{"formula": "O vacancy with added 2 H near the interface of amorphous Al2O3 on ZnO(11-20)", "case": "d_int = 0.5 Å (in ZnO, from interface #1)", "xc": "HSE06", "remark": "one site in one model; this method missed its lab check", "isotropic part of the 1H hyperfine tensor at the atom with the largest spin, charge state +1 [MHz]": 508.8}
{"formula": "interstitial H in the near-interface region of the Al₂SiO₅/GaN(0001) system", "case": "2.4 Å into the GaN from interface 2, the N face, (000-1), of GaN against Al2SiO5, bonded to 1 Ga + 1 N at charge +1, bonded to 2 Ga at charge -1", "xc": "HSE06", "remark": "one site in one model; this method missed its lab check", "isotropic part of the 1H hyperfine tensor at the atom with the largest spin, charge state 0 [MHz]": 1143.0}